Computed values

Sc$_3$RuZn$_2$ in Cmmm, No. 65 was studied in DFT-r2SCAN, where its E$_{form}$ equals -0.5 eV/atom. Within DFT-r2SCAN, Ti$_8$Al$_2$C$_3$N$_3$ in P$\bar{3}$m1, No. 164 is found to have a number of 3d electrons per titanium atom in filled states of 2.7, a centroid of the occupied Ti 3d PDOS (E$_F$ = 0) of -2.95 eV, a number of 3p electrons per aluminum atom in filled states of 2.3, a centroid of the occupied Al 3p PDOS (E$_F$ = 0) of -2.71 eV, a number of 2p electrons per carbon atom in filled states of 3.3 and a centroid of the occupied C 2p PDOS (E$_F$ = 0) of -3.28 eV. CoSnF$_6$·6H$_2$O in P$\bar{1}$, No. 2 was studied in DFT-HSE06, where its highest Co on-site moment magnitude within atom-centered spheres equals 2.66 Bohr magnetons. Nb$_6$NiRu$_5$ in C2/m, No. 12 was studied in DFT-r2SCAN, where its nearest-neighbour Nb–Ru distance equals 2.67 Å and its nearest-neighbour Nb–Ni distance equals 2.68 Å. Within DFT-r2SCAN, La$_2$Pt$_6$P in C2/m, No. 12 is found to have a real permittivity ε′ at 633 nm of -1.2 and an ε$_2$ at 633 nm of 21. Ca3ScHf2P6 in C2/m was studied in DFT-r2SCAN, where its Hf quadrupolar coupling magnitude equals 227 MHz and its max. NQR freq. (Hf) equals 48.6 MHz. ZnCoGeO4 in P4122 was studied in r2SCAN+U, where its energy above the hull (EAH) equals 0.0 meV/atom and its density ρ equals 5.96 g/cm^3. Within DFT-r2SCAN, SrMgAuGa2 in Imm2 is found to have a G-modulus of 31.2 GPa, a Young's modulus E of 80.0 GPa, a negative ratio of transverse to axial strain of 0.28, a density ρ of 6.74 g/cm^3, a bulk modulus under hydrostatic loading of 60.6 GPa and a universal anisotropy index A^U of 0.19.